Computed values

crystal  case  theory  remark  result
the reaction CH3CH(CH3)OH* → CH3C(CH3)OH* + H* on Ru(0001) precovered with 1.9 (MeCp) per nm²  1.59 nm² cell  harmonic transition-state theory on rev-vdW-DF2  this method missed its lab check on clean surfaces' barriers; any barrier to entering the layer is left out; may be too fast, as any rise to the separated fragments isn't counted  log10 of the reactive sticking coefficient at 300 °C, neglecting site blocking by the layer -4.6
reaction Co(CH2CHCH2)(CO)3* → Co(CO)3* + CH2CHCH2* on Co/Si-terminated CoSi(100) precovered with 5.1 I per nm²  1.56 nm² cell  harmonic transition-state theory on optB88-vdW//rev-vdW-DF2  the same calculation in rev-vdW-DF2 missed its lab check on clean surfaces' barriers; any barrier to entering the layer is left out; may be too fast, as any rise to the separated fragments isn't counted  log10 of the reactive sticking coefficient at 300 °C, neglecting site blocking by the layer -8.5
reaction Rh(C2H4)2(acac)* → Rh(C2H4)(acac)* + C2H4* on Rh(111) precovered with 10.2 O per nm²  1.57 nm² cell, acac: acetylacetonate  harmonic transition-state theory on RPBE//rev-vdW-DF2  any barrier to entering the layer is left out; may be too fast, as any rise to the separated fragments isn't counted  log10 of the reactive sticking coefficient at 300 °C, neglecting site blocking by the layer -13.0
reaction AlH3(N(CH3)3)* → AlH2(N(CH3)3)* + H* on Al-terminated γ-TiAl(110) precovered with 8.8 Cl per nm²  1.37 nm² cell  harmonic transition-state theory on optB88-vdW//rev-vdW-DF2  the same calculation in rev-vdW-DF2 missed its lab check on clean surfaces' barriers; the layer has a lower arrangement that the search missed; the surface itself rearranges; counts from the reactant's rearranged layer; the search may have missed a lower arrangement of the layer; may include a further rebuilding of the surface; the layer is metastable; no saddle, as the path falls straight to the products; may be too fast, as any rise to the separated fragments isn't counted  log10 of the reactive sticking coefficient at 300 °C, neglecting site blocking by the layer 0.0
(CH3)3CNH2* → CH3C(CH2)(CH3)NH2* + H* on Mo(110) precovered with 1.8 CH2CHCHCH2/nm²  1.12 nm² cell  harmonic transition-state theory on optB88-vdW//rev-vdW-DF2  the same calculation in rev-vdW-DF2 missed its lab check on clean surfaces' barriers; the layer has a lower arrangement that the search missed; any barrier to entering the layer is left out; may be too fast, as any rise to the separated fragments isn't counted  log10 of the reactive sticking coefficient at 300 °C, neglecting site blocking by the layer -0.1
the reaction chd* → cyclo[CH2CHCHCHCHCH]* + H* on Ir(111) precovered with 1.9 (Cp) per nm²  1.61 nm² cell, chd: 1,3-cyclohexadiene  harmonic transition-state theory on r²SCAN+rVV10//rev-vdW-DF2  the same calculation in rev-vdW-DF2 missed its lab check on clean surfaces' barriers; the layer has a lower arrangement that the search missed; any barrier to entering the layer is left out; may be too fast, as any rise to the separated fragments isn't counted  log10 of the reactive sticking coefficient at 300 °C, neglecting site blocking by the layer 0.0
SiH3N(CH3)2* → N(CH3)2* + SiH3* on Cp-precovered (1.9 nm⁻²) Ni/Si-terminated NiSi(111)  1.54 nm² cell  harmonic transition-state theory on rev-vdW-DF2  this method missed its lab check on clean surfaces' barriers; a lower path, on which other bonds change too, may exist; any barrier to entering the layer is left out; may be too fast, as any rise to the separated fragments isn't counted  log10 of the reactive sticking coefficient at 300 °C, neglecting site blocking by the layer -3.8
the reaction Ti(CH3)2Cp2* → Ti(cyclo[CCHCHCHCH])(CH3)2(Cp)* + H* on Si-terminated C54-TiSi2(111) precovered with 8.8 Si per nm²  1.82 nm² cell  harmonic transition-state theory on RPBE//rev-vdW-DF2  the search may have missed a lower arrangement of the layer; may be too fast, as any rise to the separated fragments isn't counted  reactive sticking coefficient at 300 °C (log10) -17.8
the reaction Ru(CO)4* → Ru(CO)3* + CO* on Al-terminated RuAl(100) precovered with 13.0 H per nm²  1.07 nm² cell  harmonic transition-state theory on rev-vdW-DF2  this method missed its lab check on clean surfaces' barriers; the saddle has no imaginary mode on a rigid slab; the layer rearranges into a higher form than its reference, and a lower one may exist; may be too fast, as any rise to the separated fragments isn't counted  log10 of the reactive sticking coefficient at 300 °C, neglecting site blocking by the layer 0.0